Q: What does PBE give for a (110) film of HfVO4 (about 7 Å thick ({100} on the underlying tetragonal axes), with S for the outermost O)?
A: The workfunction is 5.97 eV.

Q: What does vdW-DF-C09 give for a 2D slab of ordered WS1.5Se0.5 [No. 6] (2L) (remark: doubtful)?
A: The E_vac − E_CBM is 3.80 eV.

Task: estimate the PBEsol result for Al substituting for Si in β-Si3N4 [P63/m] (5.56% Al) (remark: doubtful: the moment doesn't fit the electron count, so bands are partly filled on this k-mesh).
Answer: total spin magnetic moment of the cell 0.703 μB and max. atomic spin moment ms 0.110 μB

Q: What does PBE give for a C_N center (site 2 of 3) in B4N3P [No. 8] (1 out of 15) (remark: doubtful: it includes the strain energy of another functional's geometry)?
A: The substitution energy E_sub is 1.91 eV.

Task: estimate the PBE result for a 2D slab of nickel gallium sulfide.
Answer: E_vac − E_CBM 4.30 eV

Q: What does PBE+D3(BJ) give for a neutral V_Sb center in antimony oxybromide [No. 129] (24-atom supercell)?
A: The average nearest-neighbor outward relaxation at the defect site is 0.225 Å and the largest displacement of a host atom is 0.229 Å.

Task: estimate the r2SCAN result for a neutral V_Hf center in ordered Hf0.5Ti0.5O2 [No. 26] (24-atom cell, chemical potentials of the pure elements) (remark: doubtful).
Answer: E_f 15.70 eV

Q: What does HSE06@PBE give for a (010) slab of indium aluminum gallium phosphide InAlGa2P4 [No. 8] (4.0 Å thick layer)?
A: The E_vac − E_CBM is 3.45 eV.

Q: What does PET-OMat-S (machine-learned potential) give for the (11-20) surface of CoNi2Si6 [P-3m1] (7.6 Å film)?
A: The E_surf is 1.37 J/m2.

Q: What does r2SCAN give for aluminum antimonide [No. 216]?
A: The ΔHf is -0.26 eV/atom.
As measured, it has a formation enthalpy of -50.4 kJ/mol (298 K).

Task: estimate the PBEsol result for In2AlNSb2 [No. 119].
Answer: ΔHf 0.16 eV/atom

Q: What does PBE give for a 2D slab of tin platinum selenide SnPtSe4 [No. 13] (2L)?
A: The valence band maximum below the vacuum level is 5.73 eV.

Task: estimate the optB88-vdW result for a neutral Te vacancy (site 2 of 3) in Hf4S2Se3Te3 [P3m1] (36-atom cell, from the pure elements) (remark: doubtful: it includes the strain energy of another functional's geometry).
Answer: E_f 2.59 eV

Task: estimate the PBEsol result for a (100) slab of yttrium rhodium germanide YRh2Ge2 [No. 139] (4.1 Å thick layer).
Answer: E_surf 1.74 J/m2

Task: estimate the WC result for a C_N center (next to 3 Nb and 3 Ta) in ordered Ta0.25Nb0.75N [No. 187] (1 out of 16) (remark: doubtful: it includes the strain energy of another functional's geometry).
Answer: substitution energy E_sub 1.56 eV

Task: estimate the PBEsol result for the (100) surface of BaAl4 [I4/mmm] (6.9 Å film) (remark: doubtful: it includes the strain energy of another functional's geometry).
Answer: E_surf 1.01 J/m2